Simulation summary

Formula	Space group	Method	Mean frequency of the polar vibrations [cm⁻¹]
LiY3SiSe6S	P63	r2SCAN+rVV10	125